Ti2VC3 (I4/mmm), (100) surface plane, t_film = 9.0 Å by DFT-PBEsol → electronic density of states near the Fermi level (within about 0.2 eV) 0.443 states/eV per atom
LiFePb2O6 (C2/c), (010) surface plane, t_film = 7.9 Å by DFT (r2SCAN) (remark: not the ground state) → electronic density of states near the Fermi level (within about 0.2 eV) 0.101 states/eV per atom, spin polarisation of the electronic states near the Fermi level -31.12 %, largest local spin magnetic moment μ_spin 3.233 μB
Ni2AgAl3 (P4/mmm), (110) surface plane, t_film = 10.2 Å by r2SCAN+rVV10 (remark: doubtful) → electronic density of states near the Fermi level (within about 0.2 eV) 0.405 states/eV per atom
TiCoAl4 (Amm2), (010) surface, 9.8 Å film by DFT-PBEsol → electronic density of states near the Fermi level (within about 0.2 eV) 0.674 states/eV per atom
ordered LaIn0.5Ga0.5 (Fm-3m), (110) surface plane, t_film = 16.2 Å by HSE12 → electronic density of states near the Fermi level (within about 0.2 eV) 0.368 states/eV per atom
CaIrSn (P4/nmm), (100) surface, 11.0 Å film by DFT (r2SCAN) → electronic density of states near the Fermi level (within about 0.2 eV) 0.524 states/eV per atom
TiAg2Al (P4/mmm) by DFT (LDA) → electronic density of states near the Fermi level (within about 0.2 eV) 0.755 states/eV per atom, average Fermi velocity 4.526 10⁵ m/s, spin polarisation of the electronic states near the Fermi level -3.71 %, largest local spin magnetic moment μ_spin 0.656 μB
La2PtCuGe4 (Amm2), (010) surface plane, t_film = 4.3 Å by DFT-PBEsol → electronic density of states near the Fermi level (within about 0.2 eV) 0.574 states/eV per atom
PdZn5 (Cmmm), (010) surface plane, t_film = 5.8 Å by N12 (remark: doubtful) → electronic density of states near the Fermi level (within about 0.2 eV) 0.409 states/eV per atom
rhombohedral Po, (10-10) surface plane, t_film = 12.4 Å by hybrid DFT (HSE06) → electronic density of states near the Fermi level (within about 0.2 eV) 0.246 states/eV per atom
Ca3ZnAl3Sn2 (P-62m) by DFT (r2SCAN) → electronic density of states near the Fermi level (within about 0.2 eV) 0.350 states/eV per atom
FeNi5 (Cmmm) by hybrid DFT (HSE06) → electronic density of states near the Fermi level (within about 0.2 eV) 0.266 states/eV per atom, spin polarisation of the electronic states near the Fermi level -27.11 %, largest local spin magnetic moment μ_spin 3.448 μB
SnGe8C (R3m), (11-20) surface plane, t_film = 7.9 Å by SOGGA → electronic density of states near the Fermi level (within about 0.2 eV) 0.261 states/eV per atom
Co2Cu5 (Immm) by DFT (LDA) → electronic density of states near the Fermi level (within about 0.2 eV) 1.058 states/eV per atom, spin polarisation of the electronic states near the Fermi level -66.20 %, largest local spin magnetic moment μ_spin 1.412 μB
Hf4MoPd3 (P4/mmm), (110) surface plane, t_film = 4.6 Å by HSE12s → electronic density of states near the Fermi level (within about 0.2 eV) 0.716 states/eV per atom
ReB2-type RuB2 (P63/mmc), (11-20) surface, 8.7 Å film by DFT (LDA) → electronic density of states near the Fermi level (within about 0.2 eV) 0.313 states/eV per atom
Sc2PdCu2, (110) film, about 12 Å thick (on the ordered crystal's own axes) by DFT (r2SCAN) → electronic density of states near the Fermi level (within about 0.2 eV) 0.565 states/eV per atom
Cu3SbTe4 (I-42m), (100) surface plane, t_film = 9.0 Å by DFT (r2SCAN) (remark: doubtful: the average over energy may be far from the value at the Fermi level itself, and can even change the other way) → electronic density of states near the Fermi level (within about 0.2 eV) 0.605 states/eV per atom
Nb4W3Mo2 (P-3m1), (10-10) surface plane, t_film = 3.9 Å by DFT (r2SCAN) → electronic density of states near the Fermi level (within about 0.2 eV) 1.001 states/eV per atom
W2Cr (I4/mmm), (110) surface plane, t_film = 10.8 Å by HSEsol → electronic density of states near the Fermi level (within about 0.2 eV) 0.556 states/eV per atom
L12 Pt3Ag, (311) surface plane, t_film = 3.6 Å by SOGGA (remark: doubtful) → electronic density of states near the Fermi level (within about 0.2 eV) 1.370 states/eV per atom
hexagonal W2N3, nanosheet, 2-layer slab by HSE12s → electronic density of states near the Fermi level (within about 0.2 eV) 0.288 states/eV per atom
BaPd2Au (R-3m), (10-10) surface plane, t_film = 5.3 Å by hybrid DFT (HSE06) → electronic density of states near the Fermi level (within about 0.2 eV) 0.199 states/eV per atom
V3Ru4Zn (R-3m) by HISS → electronic density of states near the Fermi level (within about 0.2 eV) 0.403 states/eV per atom
ZrMnP (Pnma), (010) surface plane, t_film = 3.6 Å by DFT (r2SCAN) → electronic density of states near the Fermi level (within about 0.2 eV) 0.759 states/eV per atom, spin polarisation of the electronic states near the Fermi level -7.28 %, largest local spin magnetic moment μ_spin 3.829 μB
Fe4Co (Fmmm), (010) surface, 5.9 Å film by DFT-PBEsol → electronic density of states near the Fermi level (within about 0.2 eV) 1.037 states/eV per atom, spin polarisation of the electronic states near the Fermi level -37.66 %, largest local spin magnetic moment μ_spin 2.710 μB
V2MoMn (F-43m), (110) surface plane, t_film = 10.4 Å by DFT-PBEsol → electronic density of states near the Fermi level (within about 0.2 eV) 0.997 states/eV per atom
YSc2Ir3 (P4/mmm), (110) surface, 9.2 Å film by DFT-PBEsol (remark: doubtful) → electronic density of states near the Fermi level (within about 0.2 eV) 0.654 states/eV per atom
Ni3Al (Pmmn), (100) surface plane, t_film = 6.1 Å by HSE12s → electronic density of states near the Fermi level (within about 0.2 eV) 0.489 states/eV per atom
Rh3Cu (R-3m) by hybrid DFT (HSE06) → electronic density of states near the Fermi level (within about 0.2 eV) 0.673 states/eV per atom, average Fermi velocity 6.345 10⁵ m/s
Rh3Ni4 (I4/mmm) by DFT-PBEsol → electronic density of states near the Fermi level (within about 0.2 eV) 1.636 states/eV per atom, spin polarisation of the electronic states near the Fermi level -25.98 %, G_H 117.3 GPa, modulus of elasticity (Hill average) 303.0 GPa, C11 418.1 GPa, C12 140.0 GPa
SrNiAl2 (R-3m), (11-20) surface plane, t_film = 12.5 Å by OFR2 → electronic density of states near the Fermi level (within about 0.2 eV) 0.717 states/eV per atom